Calculations on a sheet of monoclinic ZrTi₂SnSe₈ (space group P2/m, #10) (1 monolayer) with rev-vdW-DF2 yield an E_f of -0.86 eV/atom.
Calculations on orthorhombic Ti₆CoNi₂Pd₃ (space group Cmmm, #65) with optB86b-vdW (remark: doubtful: it includes the strain energy of another functional's geometry) yield an E_f of -0.46 eV/atom.
With HSE06, we obtain for orthorhombic TiTaNi₂Al₂Si₂ (space group Pmm2, #25) an E_f of -0.34 eV/atom.
With PBEsol+D3(BJ), we obtain for Sn5Si3Ge8 (space group Pm) an E_f of 0.10 eV/atom.
Calculations on YCu2As2 (space group P-3m1) with r²SCAN yield an E_f of -0.73 eV/atom.
Calculations on rhombohedral BaNi₂Si (space group R-3m, #166) with MACE-MPA-0 (machine-learned potential) yield an E_f of -0.43 eV/atom.
With HSE06+D3(BJ), we obtain for a sheet of hexagonal CaC₁₂ (space group P6/mmm, #191) (1 monolayer) (remark: doubtful: it includes the strain energy of another functional's geometry) an E_f of 0.04 eV/atom.
Calculations on Ag2HgSiS4 (space group Pmn21) with r²SCAN yield an E_f of -0.43 eV/atom.
With PET-OMAD-S+D3(BJ) (machine-learned potential), we obtain for orthorhombic Be₂CdSe₃ (space group Fdd2, #43) an E_f of -0.64 eV/atom.
Calculations on monoclinic VNiGe (space group P2₁/m, #11) with HSE06 (remark: doubtful: it includes the strain energy of another functional's geometry) yield an E_f of -0.37 eV/atom.
Calculations on TaNbWMo (space group P4mm) with r²SCAN+SOC (remark: doubtful: it includes the strain energy of another functional's geometry) yield an E_f of -0.12 eV/atom.
With r²SCAN, we obtain for Mo3WReS9Te (space group Cm) (remark: doubtful: it includes the strain energy of another functional's geometry) an E_f of -0.77 eV/atom.
With GGA-PBEsol, we obtain for orthorhombic Sc₅As₄S (space group Immm, #71) an E_f of -1.55 eV/atom.
With PET-OMat-S (machine-learned potential), we obtain for Zr8Sn3SiGe4 (space group Cm) an E_f of -0.65 eV/atom.
Calculations on Zn3Ta2O8 (space group C2/c) with r²SCAN yield an E_f of -2.44 eV/atom.
With HSE06, we obtain for AlB2N2P (space group P3m1) (remark: doubtful: it includes the strain energy of another functional's geometry) an E_f of -0.50 eV/atom.
Calculations on a sheet of monoclinic HfSn₄S₉Se (space group Cm, #8) (1 monolayer) with LDA (remark: doubtful: it includes the strain energy of another functional's geometry) yield an E_f of -0.69 eV/atom.
With r²SCAN, we obtain for tetragonal Mo₃Cr₄ (space group I4/mmm, #139) an E_f of 0.24 eV/atom.
With SG4, we obtain for monoclinic BeZn₃SeTe₃ (space group Cm, #8) an E_f of -0.38 eV/atom.
Calculations on orthorhombic Ta₅Co (space group Cmmm, #65) with PET-OMat-S (machine-learned potential) yield an E_f of -0.01 eV/atom.
Calculations on HfZr2TiN4 (space group P4mm) with HSE06 (remark: doubtful: it includes the strain energy of another functional's geometry) yield an E_f of -1.78 eV/atom.
With r²SCAN-L, we obtain for triclinic Y₄Hf₃O₁₂ (space group P-1, #2) (remark: doubtful: it includes the strain energy of another functional's geometry) an E_f of -3.82 eV/atom.
Calculations on tetragonal BaAg₄As₂ (space group P4₂/mnm, #136) with vdW-DF2 (remark: doubtful: it includes the strain energy of another functional's geometry) yield an E_f of -0.26 eV/atom.
Calculations on hexagonal Nb₂CoAl₃ (space group P6₃/mmc, #194) with GGA-PBEsol yield an E_f of -0.46 eV/atom.
With WC, we obtain for CdSnSb2 (space group I-42d) an E_f of 0.04 eV/atom.
Calculations on Mg5Pd (space group P4/mmm) with SG4 (remark: doubtful: it includes the strain energy of another functional's geometry) yield an E_f of -0.23 eV/atom.
With GGA-PBEsol, we obtain for hexagonal Pd₆AlSn₂ (space group P-62m, #189) an E_f of -0.65 eV/atom.
Calculations on rhombohedral In₆GaAs₂Sb₅ (space group R3m, #160) with HSE06 yield an E_f of -0.22 eV/atom.
Calculations on rhombohedral HgGa₄P₄Se (space group R3m, #160) with HSE06 yield an E_f of -0.45 eV/atom.
With GGA-PBEsol, we obtain for Y8Ni4AlGa3 (space group I4/mmm) an E_f of -0.47 eV/atom.
With r²SCAN+SOC, we obtain for YRh2Zn4 (space group P42/mnm) (remark: doubtful: it includes the strain energy of another functional's geometry) an E_f of -0.51 eV/atom.
Calculations on La4IrRh3Au2 (space group Cm) with r²SCAN-L yield an E_f of -0.78 eV/atom.